First-principles data

Calculations on TaVGe [P-62m] with mBEEF yield a formation energy of -0.42 eV per atom.
Calculations on the (1 0 0) surface plane of Zn₅SeTe₄ [I-4m2, tetragonal] (film thickness 8.5 Å) with vdW-DF2 (remark: doubtful: it includes the strain energy of another functional's geometry) yield a surface energy of 0.27 J/m².
Calculations on B₄P₃As [I-42m, tetragonal] with evGW0@PBEsol yield a calculated band gap of 1.79 eV.
Calculations on a neutral interstitial H atom in CeSrN₂ [R-3m, rhombohedral] (28-site supercell, all Δμ = 0 relative to the elemental phases) with HSE06 hybrid DFT (remark: doubtful: it includes the strain energy of another functional's geometry) yield a formation energy of 0.66 eV.
With HSE06 hybrid DFT, we obtain for Al substituting for Ti (3-fold site) in Ti8C5 [R-3m] (1 in 16) a density of states within about 0.4 eV of the Fermi level of 0.318 states/eV per atom.
With HSE06 hybrid DFT, we obtain for a Hf-on-Zr substitution (site 3 of 5) in Zn₃Zr₁₂Sc [P4/mmm, tetragonal] (1 out of 24) a density of states within about 0.4 eV of the Fermi level of 0.824 states/eV per atom.
Calculations on the (001) surface of Pb2PdCl6 [P21/c] (16.1 Å film) with HSE06 hybrid DFT yield a surface energy of 0.14 J/m².
Calculations on a neutral Se-site vacancy (site 4 of 4) in Cr₅CsSe₈ [C2/m, monoclinic] (28-site supercell, all Δμ = 0 relative to the elemental phases) with SevenNet-0 (machine-learned potential) yield a formation energy of 1.91 eV.
Calculations on a neutral Cl-site vacancy in Ba₃SiCl₂ [Immm, orthorhombic] (simulation box of 30 atoms) with PBE0 yield a calculated widest gap near the Fermi level of 0.777 eV, a calculated gap between filled and empty levels of 0.777 eV, a net spin moment of the cell of 1 μB and a largest spin moment on one atom of 0.029 μB.
With HSE06 hybrid DFT, we obtain for the (1 0 0) surface plane of Sn₂Pb₃Se₂Te₃ [C2/m, monoclinic] (film thickness 19.1 Å) (remark: doubtful: it includes the strain energy of another functional's geometry) a surface energy of 0.33 J/m².
With r2SCAN meta-GGA, we obtain for the (100) surface of Sr2CaAu [Pnma] (11.9 Å film) a work function of 2.64 eV.
With r²SCAN+D3(BJ), we obtain for Ca₂AsH [P4/nmm, tetragonal] a mean electron effective mass of 0.58 electron masses.
Calculations on the (1 1 0) surface plane of Cu₃AuPd₂ [P4/mmm, tetragonal] (film thickness 6.4 Å) with SOGGA (remark: doubtful: it includes the strain energy of another functional's geometry) yield a surface energy of 1.69 J/m².
Calculations on Ni3In [P63/mmc] with WC yield a net magnetic moment of 0.11 μB per atom.
Calculations on an Al-on-Ga substitution (12-fold site) in Ga₅MnZr [P4/mmm, tetragonal] (1 out of 20) with HSEsol yield a density of states within about 0.4 eV of the Fermi level of 0.313 states/eV per atom, a spin polarisation near the Fermi level of -8.61 %, a net spin moment of the cell of 10.45 μB and a largest spin moment on one atom of 3.062 μB.
With r2SCAN meta-GGA, we obtain for the (1 0 0) surface plane of AlIr₂TaSr [I-4m2, tetragonal] (film thickness 6.3 Å) a mean distance to the nearest neighbour of 2.645 Å, a distance between the film's outermost nuclei of 4.216 Å and a shortest distance between two atoms of 2.464 Å.
Calculations on the (11-20) surface plane of Ga₂Cu₄ZrSc [P-6m2, hexagonal] (film thickness 6.2 Å) with DFT (PBEsol) yield a work function of 4.50 eV.
With MACE-MPA-0 (machine-learned potential), we obtain for the (1 1 0) surface plane of Zn₂Pd₃O₈ [C2/m, monoclinic] (film thickness 10.0 Å) a surface energy of 0.95 J/m².
Calculations on Ag3AuS2 [Ibam] with PET-OMAD-S (machine-learned potential) (remark: doubtful: it relaxed to a cell whose proportions differ from the given one's by over 8%) yield a formation energy of -0.02 eV per atom.
With r²SCAN+D3(BJ), we obtain for a two-dimensional (2D) nanosheet of PtTaS₂Se₂ [Cm, monoclinic] (1 layer thick) a formation energy of -0.62 eV per atom.
Calculations on the (001) surface of MnCO3 [P2/c] (11.6 Å film) with MS-B86bl (remark: not the ground state) yield a largest spin moment on one atom of 4.591 μB.
With MGGAC, we obtain for the (1 0 0) surface plane of ZnAuNi₂ [I-4m2, tetragonal] (film thickness 3.7 Å) a density of states within about 0.2 eV of the Fermi level of 0.922 states/eV per atom.
Calculations on the (1 0 0) surface plane of Sn₅In₂ [Immm, orthorhombic] (film thickness 8.5 Å) with HSE12 (remark: doubtful) yield a density of states within about 0.2 eV of the Fermi level of 0.276 states/eV per atom.
With HISS, we obtain for Ge₆SSeTe₄ [P1, triclinic] a calculated widest gap near the Fermi level of 0.786 eV and a calculated gap between filled and empty levels of 0.786 eV.
With DFT (PBEsol), we obtain for a neutral Sc-on-Y antisite defect in InScYN₃ [Imm2, orthorhombic] (30-site supercell, all Δμ = 0 relative to the elemental phases) a formation energy of -0.32 eV.
With HSE06 hybrid DFT, we obtain for BiZnO₃ [P-1, triclinic] a calculated gap between filled and empty levels of 2.194 eV.
With HSE06 hybrid DFT, we obtain for SnZn₂GeP₄ [I-4, tetragonal] a calculated widest gap near the Fermi level of 1.944 eV and a calculated gap between filled and empty levels of 1.944 eV.
With r²SCAN+rVV10, we obtain for the (1 1 0) surface plane of Rh₃MnZr₄ [P4/mmm, tetragonal] (film thickness 6.8 Å) a net magnetic moment of 0.31 μB per atom.
With SevenNet-l3i5 (machine-learned potential), we obtain for a Hf-on-Np substitution in NpSi₃ [P4/mmm, tetragonal] (1 out of 8) a substitution energy of 0.30 eV.
With r2SCAN meta-GGA, we obtain for ZnHg₄SeTe₄ [I-4, tetragonal] a lattice constant a of 10.11 Å and a lattice constant c of 6.410 Å.
Calculations on the (010) surface of V2TiMoO8 [Immm] (9.8 Å film) with HSE06 hybrid DFT yield a calculated band gap of 0.00 eV.
With GFN1-xTB (tight binding), we obtain for SnSi₇Ge₈ [P3m1, trigonal] a calculated gap between filled and empty levels of 0.119 eV.